Calculated properties

Task: estimate the r2SCAN result for PbSn3Se4 (space group Cmmm).
Answer: softest optical mode frequency at q = 0 (negative if unstable) -61.45 1/cm

Task: estimate the r2SCAN result for Mg₂Cd₄S₃Se₃ (space group No. 8).
Answer: softest optical mode frequency at q = 0 (negative if unstable) 52.60 1/cm

Q: What does PBEsol give for the tantalum ruthenium nitride TaRuN₂ (space group No. 25)?
A: The softest optical mode frequency at q = 0 (negative if unstable) is 35.49 1/cm.

Q: What does r2SCAN give for Ba₂OBrI (space group No. 12) (in the Sr₂OBrI lattice)?
A: The softest optical mode frequency at q = 0 (negative if unstable) is 20.99 1/cm, the ⟨ε∞⟩ is 3.440 and the directionally averaged long-wavelength refractive index is 1.855.

Task: estimate the PBEsol result for intermetallic In₂Mg (space group No. 12).
Answer: softest optical mode frequency at q = 0 (negative if unstable) 54.41 1/cm

Task: estimate the PBEsol result for Zr₂CN₄ (space group No. 164).
Answer: softest optical mode frequency at q = 0 (negative if unstable) 148.2 1/cm, ⟨ε∞⟩ 7.051, orientation-averaged phonon thermal conductivity at 300 K 5.205 W m⁻¹ K⁻¹, basal-plane (⊥ c) lattice thermal conductivity at T = 300 K 5.679 W m⁻¹ K⁻¹, lattice thermal conductivity in the c direction at 300 K 4.256 W m⁻¹ K⁻¹ and average lattice thermal conductivity of the isotopically pure crystal at 300 K 5.250 W m⁻¹ K⁻¹

Task: estimate the r2SCAN+D3(BJ)-ATM result for the cadmium magnesium sulfide CdMgS₂ (space group No. 31) (+1.2% uniaxial deformation along [001]).
Answer: softest optical mode frequency at q = 0 (negative if unstable) 48.43 1/cm, ⟨ε∞⟩ 4.517 and directionally averaged long-wavelength refractive index 2.125

Q: What does PBEsol give for the cesium mercury titanium sulfide Cs₂Hg₃Ti₂S₈ (space group No. 2)?
A: The softest optical mode frequency at q = 0 (negative if unstable) is 23.87 1/cm, the ⟨ε∞⟩ is 5.911 and the directionally averaged long-wavelength refractive index is 2.431.